First-principles data

crystal & symmetry & theory & result \\
\hline
Y$_4$CoAt$_5$ & C2/m, No. 12 & r2SCAN+rVV10 & average Bader volume of Y 18.2 Å³; average Bader volume of Co 33.2 Å³; average Bader volume of At 48.3 Å³ \\
C$_{14}$H$_{17}$Cl$_3$CuN$_2$O$_2$ & P$\bar{1}$, No. 2 & r2SCAN+rVV10 & average Bader volume of N 13.1 Å³; average Bader volume of H 6.7 Å³; average Bader volume of Cu 11.5 Å³; average Bader volume of C 8.9 Å³; average Bader volume of O 13.7 Å³; average Bader volume of Cl 31.3 Å³ \\